Calculated properties

Formula	Symmetry	Case	Functional	Remark	Result
monoclinic ZrO2	P21/c	Cu migration by the interstitial mechanism, path: the lowest for long-range travel, charge +2	r2SCAN	a rival form or path lies close; the supercell may bias an open shell's anisotropy; not checked against measurements	strain derivative of the migration barrier for biaxial strain in the (001) plane (tensile positive) -94 meV/%; change in migration barrier per unit tensile strain, uniaxial stress along [100] 43 meV/%
m-HfO2	-	interstitial cobalt (Co_{i}) diffusion, path: the lowest for long-range travel along one line, charge +2	PBEsol	a change of spin could lower the barrier; a rival form or path lies close; the supercell may bias an open shell's anisotropy; not checked against measurements	strain derivative of the migration barrier for biaxial strain in the (001) plane (tensile positive) -77 meV/%; change in migration barrier per unit tensile strain, uniaxial stress along [100] -14 meV/%
β-Si3N4	P63/m, no. 176	interstitial silver (Ag_{i}) diffusion, path: the lowest for long-range travel along one line, charge 0	HSE06	the supercell may bias an open shell's anisotropy; not checked against measurements	strain derivative of the migration barrier for biaxial strain in the (001) plane (tensile positive) -8 meV/%; change in migration barrier per unit tensile strain, uniaxial stress along [100] -2 meV/%
A-La2O3	-	interstitial ruthenium (Ru_{i}) diffusion, path: the lowest for long-range travel within one plane, charge +1	r2SCAN	the supercell may bias an open shell's anisotropy; not checked against measurements	strain derivative of the migration barrier for biaxial strain in the (001) plane (tensile positive) -49 meV/%; lowest (signed) strain coefficient of the migration energy among orientations, under uniaxial tension along [100] -70 meV/%; largest (most positive) strain coefficient of the migration energy among orientations, under uniaxial tension along [100] 30 meV/%
4H-SiC	P63mc	Se migration by the vacancy mechanism, path: the lowest for long-range travel within one plane, on Si's site, paired with a vacancy of Si, charge +1	r2SCAN	a rival form or path lies close; the supercell may bias an open shell's anisotropy; not checked against measurements	strain derivative of the migration barrier for biaxial strain in the (001) plane (tensile positive) -312 meV/%; lowest (signed) strain coefficient of the migration energy among orientations, under uniaxial tension along [100] -186 meV/%; largest (most positive) strain coefficient of the migration energy among orientations, under uniaxial tension along [100] -14 meV/%
θ-Al2O3	C2/m, no. 12	interstitial tungsten (W_{i}) diffusion, path: the lowest for long-range travel along one line, charge +2	r2SCAN	a rival form or path lies close; the supercell may bias an open shell's anisotropy; not checked against measurements	strain derivative of the migration barrier for biaxial strain in the (001) plane (tensile positive) 13 meV/%; change in migration barrier per unit tensile strain, uniaxial stress along [100] -73 meV/%
GaN	-	interstitial manganese (Mn_{i}) diffusion, path: the lowest for long-range travel within one plane, charge +2	PBEsol	a rival form or path lies close; the supercell may bias an open shell's anisotropy; not checked against measurements	strain derivative of the migration barrier for biaxial strain in the (001) plane (tensile positive) 64 meV/%; lowest (signed) strain coefficient of the migration energy among orientations, under uniaxial tension along [100] 17 meV/%; largest (most positive) strain coefficient of the migration energy among orientations, under uniaxial tension along [100] 30 meV/%
ZnO	-	interstitial chromium (Cr_{i}) diffusion, path: the lowest for long-range travel within one plane, charge +3	HSE06	the supercell may bias an open shell's anisotropy; not checked against measurements	strain derivative of the migration barrier for biaxial strain in the (001) plane (tensile positive) -8 meV/%; lowest (signed) strain coefficient of the migration energy among orientations, under uniaxial tension along [100] -40 meV/%; largest (most positive) strain coefficient of the migration energy among orientations, under uniaxial tension along [100] 23 meV/%
alpha-quartz SiO2	P3221, no. 154	interstitial palladium (Pd_{i}) diffusion, path: the lowest for long-range travel along one line, charge +1	HSE06	a rival form or path lies close; the supercell may bias an open shell's anisotropy; not checked against measurements	strain derivative of the migration barrier for biaxial strain in the (001) plane (tensile positive) -19 meV/%; lowest (signed) strain coefficient of the migration energy among orientations, under uniaxial tension along [100] -29 meV/%; largest (most positive) strain coefficient of the migration energy among orientations, under uniaxial tension along [100] 6 meV/%
HfZrO4	Pc, no. 7	interstitial tantalum (Ta_{i}) diffusion, an ordered alloy, path: the lowest for long-range travel along one line, charge +2	HSE06	a rival form or path lies close; the supercell may bias an open shell's anisotropy; not checked against measurements	strain derivative of the migration barrier for biaxial strain in the (001) plane (tensile positive) -73 meV/%; change in migration barrier per unit tensile strain, uniaxial stress along [100] -102 meV/%
anatase (TiO2)	-	interstitial copper (Cu_{i}) diffusion, path: the lowest for long-range travel, charge +2	HSE06	the supercell may bias an open shell's anisotropy; not checked against measurements	strain derivative of the migration barrier for biaxial strain in the (001) plane (tensile positive) 27 meV/%; lowest (signed) strain coefficient of the migration energy among orientations, under uniaxial tension along [100] -62 meV/%; largest (most positive) strain coefficient of the migration energy among orientations, under uniaxial tension along [100] 83 meV/%
hafnon (HfSiO4)	-	interstitial tungsten (W_{i}) diffusion, path: the lowest for long-range travel along one line, charge +2	HSE06	the supercell may bias an open shell's anisotropy; not checked against measurements	strain derivative of the migration barrier for biaxial strain in the (001) plane (tensile positive) -164 meV/%; lowest (signed) strain coefficient of the migration energy among orientations, under uniaxial tension along [100] -84 meV/%; largest (most positive) strain coefficient of the migration energy among orientations, under uniaxial tension along [100] -72 meV/%
InGaZnO4	P2/m, no. 10	interstitial cobalt (Co_{i}) diffusion, with its cations ordered, path: the lowest for long-range travel along one line, charge +2	PBEsol	a rival form or path lies close; the supercell may bias an open shell's anisotropy; not checked against measurements	strain derivative of the migration barrier for biaxial strain in the (001) plane (tensile positive) -87 meV/%; change in migration barrier per unit tensile strain, uniaxial stress along [100] -46 meV/%
AlN	-	interstitial chromium (Cr_{i}) diffusion, path: the lowest for long-range travel within one plane, charge 0	PBEsol	a change of spin could lower the barrier; the supercell may bias an open shell's anisotropy; not checked against measurements	strain derivative of the migration barrier for biaxial strain in the (001) plane (tensile positive) 45 meV/%; lowest (signed) strain coefficient of the migration energy among orientations, under uniaxial tension along [100] 1 meV/%; largest (most positive) strain coefficient of the migration energy among orientations, under uniaxial tension along [100] 44 meV/%